{"compound": "tetragonal MgZr4Rh", "space_group": "P4/mmm", "method": "r²SCAN", "resistivity at 300 K (a) [μΩ cm]": 36, "resistivity at 300 K (c) [μΩ cm]": 92}
{"compound": "orthorhombic Ta3B4", "space_group": "Immm", "method": "r²SCAN", "resistivity at 300 K (a) [μΩ cm]": 7.9, "resistivity at 300 K (b) [μΩ cm]": 10, "resistivity at 300 K (c) [μΩ cm]": 12}
{"compound": "orthorhombic TaPt3", "space_group": "Pmmn", "method": "PBEsol + spin-orbit coupling", "resistivity at 300 K (a) [μΩ cm]": 33, "resistivity at 300 K (b) [μΩ cm]": 38, "resistivity at 300 K (c) [μΩ cm]": 96}
{"compound": "L10 CoNi", "expt.": "CoNi (Fm-3m): resistivity 24 μΩ cm (298 K)", "method": "PBEsol", "resistivity at 300 K (a) [μΩ cm]": 1.9, "resistivity at 300 K (c) [μΩ cm]": 1.9}
{"compound": "orthorhombic LaGe5", "space_group": "Immm", "method": "r²SCAN", "resistivity at 300 K (a) [μΩ cm]": 32, "resistivity at 300 K (b) [μΩ cm]": 59, "resistivity at 300 K (c) [μΩ cm]": 30}
{"compound": "tetragonal Sr2Au3ZnGe4", "space_group": "P-4m2", "method": "PBEsol + spin-orbit coupling", "resistivity at 300 K (a) [μΩ cm]": 26, "resistivity at 300 K (c) [μΩ cm]": 64}
{"compound": "orthorhombic Ni3Pt", "space_group": "Pmmm", "method": "PBEsol", "resistivity at 300 K (a) [μΩ cm]": 3.4, "resistivity at 300 K (b) [μΩ cm]": 3.9, "resistivity at 300 K (c) [μΩ cm]": 3.5}
{"compound": "SrPdCuGe2", "space_group": "I-4m2", "method": "r²SCAN", "resistivity at 300 K (a) [μΩ cm]": 28, "resistivity at 300 K (c) [μΩ cm]": 17}